Computed values

## TaN in P-6m2, hexagonal, unsupported nanowire of diameter 1.14 nm with its axis along [2-1-10], made, 28 atoms per unit cell, composition Ta14N14
PBEsol on rescaled r2SCAN geometries results
remark: this method missed its lab check on elements' work functions
WF: 4.55 eV

## Nb in Im-3m, cubic, unsupported nanowire of diameter 1.34 nm with its axis along [110], made, 36 atoms per unit cell
DFT-r2SCAN results
remark: this method missed its lab check on elements' work functions; magnetic here, unlike the bulk, perhaps spuriously
WF: 3.71 eV